r2SCAN with HSE06 band edges gives Zr on In's site in bixbyite In2O3 [Ia-3] (on the 24d site with 6 O neighbours at a mean 2.19 Å) (remark: a further charge may be stable; this method missed its lab check) a highest stable charge of 1 e and a lowest stable charge of 0.00 e.
PBEsol on r2SCAN+rVV10 geometries gives a freestanding (101)-oriented tetragonal ZrO<sub>2</sub> (P42/nmc) thin film with a thickness of 3 cation layers (indices in the a, b, c = 3.6, 3.6, 5.2 Å setting, adsorbate-free) (remark: not checked against measurements) a surface energy (mean of both faces) of 1.18 J/m2, an energy relative to the bulk monoclinic (P21/c) phase of 637.8 meV per cation, an energy of the crystal that it was cut from relative to the bulk monoclinic (P21/c) phase of 78.7 meV per cation and a magnitude of the difference between its faces' vacuum levels of 0.00 eV.
HSE06 on r2SCAN+rVV10 geometries gives polar orthorhombic HfO<sub>2</sub> (space group 29) with cation-site Al at 6.25% and compensating O vacancies on 1.56% of the O sublattice (on a (111) polar-phase template at -1% epitaxial strain, in its own energetically favored orientation, one Hf<sub>30</sub>Al<sub>2</sub>O<sub>63</sub> quasirandom configuration) (remark: not checked against measurements) a highest filled level relative to the polar Pca21 film's (aligned at the anions) of 0.00 eV and a lowest empty level relative to the polar Pca21 film's (aligned at the anions) of 0.00 eV.
r2SCAN+rVV10//rev-vdW-DF2 gives BH<sub>2</sub> adsorbed on Mo(110) with a precoverage of 1.7 (CH<sub>3</sub>)<sub>3</sub>CN nm⁻² (in-plane cell area 1.75 nm²) (remark: the same calculation in rev-vdW-DF2 missed its lab check on clean surfaces) a formation energy (against BH3(g) and H2(g)) of -2.76 eV.
scalar-relativistic r2SCAN gives the Os + Au system (two neutral atoms in free space) (lowest-energy electronic state found) a highest occupied orbital energy (0.45 Å apart) of -3.46 eV, a highest occupied orbital energy (0.5 Å apart) of -3.95 eV, a highest occupied orbital energy (0.6 Å apart) of -4.55 eV, a highest occupied orbital energy (0.7 Å apart) of -5.12 eV, a highest occupied orbital energy (0.8 Å apart) of -5.13 eV and a highest occupied orbital energy (0.9 Å apart) of -5.17 eV.
optB88-vdW//rev-vdW-DF2 predicts that CNH<sub>2</sub>* → CNH* + H* on the Si-terminated NiSi<sub>2</sub>(111) surface (remark: not checked against measurements) has a reaction energy (each species adsorbed separately) of -0.18 eV.
PBEsol on r2SCAN+rVV10 geometries gives perovskite BaZrO3 ((001) film at -3% biaxial strain, space group I4/mcm, pseudocubic axes a ≤ b) (remark: not checked against measurements) a mean Born effective charge of O along a of -2.97 e, a mean Born effective charge of O along b of -2.97 e and a mean Born effective charge of O along c of -2.88 e.
r2SCAN gives tetragonal dichromium boride [I4/mcm] (r2SCAN-relaxed structure) (remark: the lattice has imaginary phonons at 295 K in one or more functionals) a ballistic conductance per area (across the (001) plane) of 1.16 ×10¹⁵ S/m², a ballistic conductance per area (across the (100) plane) of 0.656 ×10¹⁵ S/m², a ballistic conductance per area (across the (110) plane) of 0.675 ×10¹⁵ S/m², a ballistic conductance per area (across the (101) plane) of 0.983 ×10¹⁵ S/m² and a ballistic conductance per area (across the (111) plane) of 0.902 ×10¹⁵ S/m².
scalar-relativistic r2SCAN predicts that the P + Ir system (two neutral atoms in free space) (head-on impact, CM-frame energies, lowest electronic state obtained) (remark: not checked against measurements; lacks spin-orbit coupling, which matters here) has a distance of closest approach (at 1 eV) of 1.585 Å, a distance of closest approach (at 3 eV) of 1.540 Å, a distance of closest approach (at 10 eV) of 1.431 Å, a distance of closest approach (at 30 eV) of 1.268 Å, a distance of closest approach (at 100 eV) of 1.038 Å and a distance of closest approach (at 300 eV) of 0.814 Å.
CCSD(T)//PBE0-D3(BJ) gives the gas-phase reaction YCl3(NH2Me) → YCl3 + MeNH2 (remark: not checked against measurements) a bond dissociation enthalpy at 298 K of 159.1 kJ/mol.
r2SCAN ΔSCF predicts that a N-on-Al antisite in wurtzite aluminium nitride [P6<sub>3</sub>mc] (charge 0, atom: N with 3 N at 1.54 to 1.57 Å, part of the defect) (remark: such values missed their lab check) has a core-level N 1s binding-energy shift (relative to the perfect crystal) of 4.53 eV, an initial-state part of the N 1s shift (relative to the perfect crystal) of 4.98 eV and a final-state (screening) part of the N 1s shift (relative to the perfect crystal) of -0.45 eV.
r2SCAN+rVV10 predicts that a surface W atom (bonded to 10 W, and to Cl of the adsorbate; level with the adsorbate-free surface's top heavy atom; one of 2 alike) beside reacted MoO2Cl2 (split into ClMoO2 (on W) and Cl (on W)) on uncovered (110) face of tungsten (adsorbed at an areal density of 0.88/nm²) (remark: other products may be lower) has a shortest bond length W-W of 2.67 Å, a longest bond length W-W of 3.18 Å and a bond length W-Cl (to the adsorbate) of 2.50 Å.
ωB97M(2)//PBE0-D3(BJ) gives the gas-phase reaction Ir(C2H4)2Cp → Ir(C2H4)Cp + C2H4 (remark: not checked against measurements) a reaction enthalpy at 298 K of 217.5 kJ/mol.
r2SCAN predicts that slip by 1/3[1-100] on the (0001) plane in hexagonal gallium mononitride [P6<sub>3</sub>mc] (glide set, ε<sub>⊥</sub> = −3% (tension positive), work against the corresponding fixed normal stress included) (remark: not checked against measurements) has a unstable stacking fault energy (relaxed only along the normal) of 2146 mJ/m², a fraction of the slip at the energy's maximum (relaxed only along the normal) of 0.5, a greatest restoring stress (relaxed only along the normal) of 37.28 GPa and a fault energy after the whole slip (relaxed only along the normal) of 66.6 mJ/m².
PBEsol ΔSCF on r2SCAN geometries predicts that the Si–Bi complex (Si<sub>i</sub>–Bi<sub>Si</sub>) in diamond cubic elemental silicon (charge -1, atom: Si with 3 Si at 2.28 to 2.34 Å and 1 Bi at 2.52 Å, part of the defect) (remark: such values missed their lab check; one k-point can split like atoms by about 0.3 eV; the frozen core may make Si's shifts 10 to 20% too large) has a core-level Si 2p binding-energy shift (relative to the perfect crystal) of -0.64 eV.
ωB97M-V/C-PCM//B3LYP-D4 gives the aqueous cleavage of the Si-H bond of Si(OSiH3)3-H (a cluster model of silicon's native oxide) by acid hydrolysis with H3O⁺ (3 extra explicit H2O, [etchant] = 1 M, associative pathway) (remark: this method missed its lab check; probably too high, as the hydronium must stay beside the bond) a Gibbs energy of the reactant complex relative to the separated reactants (25 °C) of 46.6 kJ/mol, a Gibbs energy of the first transition state relative to the separated reactants (Si-O forms, 25 °C) of 107.8 kJ/mol, a Gibbs energy of the intermediate relative to the separated reactants (adduct, 25 °C) of 107.1 kJ/mol, a Gibbs energy of the second transition state relative to the separated reactants (Si-H breaks and 2 H transfers, 25 °C) of 151.8 kJ/mol and a Gibbs energy of the product complex relative to the separated reactants (25 °C) of -34.5 kJ/mol.